First-principles data

formula	space group	case	measured	method	result
Cr3O2F4	P41212	-	-	r2SCAN+rVV10	density 4.43 g/cm3; energy relative to the most stable decomposition products 107 meV atom⁻¹; E_coh per atom 4.95 eV/atom; electronic DOS g(E_F) 0.39 per eV per atom
uranium(II) oxide (UO)	R-3m	-	UO (rock salt, Fm-3m): density 14 g/cm³ (from lattice constant 4.93 A)	r²SCAN	density 14.56 g/cm3; E_coh per atom 6.72 eV/atom; electronic DOS g(E_F) 0.64 per eV per atom
ScIr4Ga3	Im-3m	-	-	r²SCAN	density 14.77 g/cm3; energy relative to the most stable decomposition products -2 meV atom⁻¹; E_coh per atom 5.78 eV/atom; electronic DOS g(E_F) 0.24 per eV per atom
SrGd2TlN	P4/mmm	-	-	r²SCAN	density 8.33 g/cm3; energy relative to the most stable decomposition products 101 meV atom⁻¹; E_coh per atom 4.22 eV/atom; electronic DOS g(E_F) 0.11 per eV per atom
MgInBr3	Pnma	-	-	r2SCAN+rVV10	density 4.47 g/cm3; energy relative to the most stable decomposition products 4 meV atom⁻¹; E_coh per atom 3.10 eV/atom
Ni3Zn	I4/mmm	-	-	r²SCAN	density 9.09 g/cm3; energy relative to the most stable decomposition products 20 meV atom⁻¹; E_coh per atom 3.96 eV/atom; electronic DOS g(E_F) 0.78 per eV per atom
PbMnF6	R-3	-	-	r2SCAN+U	density 5.07 g/cm3; energy relative to the most stable decomposition products 154 meV atom⁻¹
V3Mo2F12	P-31m	-	-	r2SCAN+U	density 3.79 g/cm3; energy relative to the most stable decomposition products 169 meV atom⁻¹
MnThF6	Fm-3m	-	-	r2SCAN+U	density 4.04 g/cm3; energy relative to the most stable decomposition products 90 meV atom⁻¹
V7Cr2B2C7	Cmmm	-	-	GGA-PBE	density 5.89 g/cm3; E_coh per atom 6.79 eV/atom; electronic DOS g(E_F) 0.50 per eV per atom
Ba2AsCl	I41/amd	-	-	r2SCAN+rVV10	density 4.47 g/cm3; energy relative to the most stable decomposition products -16 meV atom⁻¹; E_coh per atom 4.24 eV/atom
CrMoO4	Pm	-	-	r2SCAN+U	density 5.23 g/cm3; energy relative to the most stable decomposition products 63 meV atom⁻¹
copper disulphide (CuS2)	Pnnm	-	CuS2 (pyrite type, Pa-3): density 4.24 g/cm³	r²SCAN	density 4.32 g/cm3; energy relative to the most stable decomposition products 2 meV atom⁻¹; E_coh per atom 3.46 eV/atom; electronic DOS g(E_F) 0.42 per eV per atom
Hg3MnSe4	Pmn21	-	-	r²SCAN	density 7.11 g/cm3; energy relative to the most stable decomposition products 14 meV atom⁻¹; E_coh per atom 2.26 eV/atom; electronic DOS g(E_F) 0.00 per eV per atom
Ni2Mn3F10	C2/m	-	-	GGA-PBE	density 4.22 g/cm3; energy relative to the most stable decomposition products 76 meV atom⁻¹; E_coh per atom 4.24 eV/atom
GdYZr3N5	R3m	-	-	r²SCAN	density 7.51 g/cm3; energy relative to the most stable decomposition products 4 meV atom⁻¹; E_coh per atom 6.85 eV/atom; electronic DOS g(E_F) 0.27 per eV per atom
Fe2CrO6	C2	-	-	r2SCAN+U	density 2.95 g/cm3
Co(HF2)F	C2/c	-	-	r²SCAN	density 3.53 g/cm3; E_coh per atom 3.89 eV/atom
Sc6SnB10	P-6m2	treated as non-magnetic	-	GGA-PBE	density 4.22 g/cm3; E_coh per atom 6.12 eV/atom; electronic DOS g(E_F) 0.40 per eV per atom
Li5Co2F12	C2	-	-	r2SCAN+U	density 3.08 g/cm3; energy relative to the most stable decomposition products 24 meV atom⁻¹
EuSi(BO3)2	R-3	-	-	r²SCAN	density 4.86 g/cm3; energy relative to the most stable decomposition products 83 meV atom⁻¹; E_coh per atom 6.48 eV/atom
Mo2TeBr5	C2/m	-	-	r2SCAN+D4	density 5.20 g/cm3; energy relative to the most stable decomposition products 51 meV atom⁻¹
H4S3Br2	C2	-	-	rev-vdW-DF2	density 2.40 g/cm3; energy relative to the most stable decomposition products 92 meV atom⁻¹
kotulskite (PdTe)	P63/mmc	-	density 9.18 g/cm³ (kotulskite, nickeline type), cohesive energy 626 kJ/mol, or 3.24 eV per atom (heats of formation)	r2SCAN+rVV10	density 9.07 g/cm3; E_coh per atom 3.84 eV/atom; electronic DOS g(E_F) 0.522 per eV per atom
Pd2RhSe6	R-3	-	-	r²SCAN	density 7.15 g/cm3; E_coh per atom 3.58 eV/atom; electronic DOS g(E_F) 0.25 per eV per atom
MnOs3	Pmma	-	-	r²SCAN	density 18.99 g/cm3; E_coh per atom 6.91 eV/atom; electronic DOS g(E_F) 0.59 per eV per atom
LaBiCu2S4	P21	-	-	GGA-PBE	density 5.95 g/cm3; energy relative to the most stable decomposition products 29 meV atom⁻¹; E_coh per atom 4.11 eV/atom
V5Ge3B	P63/mcm	-	-	GGA-PBE	density 6.95 g/cm3; energy relative to the most stable decomposition products -7 meV atom⁻¹; E_coh per atom 5.39 eV/atom; electronic DOS g(E_F) 0.72 per eV per atom
AgGdO2	R-3m	-	-	r²SCAN	density 7.16 g/cm3; E_coh per atom 5.52 eV/atom
NdAgCl4	I41/a	-	-	r²SCAN	density 4.21 g/cm3; energy relative to the most stable decomposition products 25 meV atom⁻¹
BiGeTe3	P21/c	-	-	r2SCAN+D4	density 6.59 g/cm3
MgBe2H6	Ibam	-	-	r²SCAN	density 0.93 g/cm3; E_coh per atom 2.72 eV/atom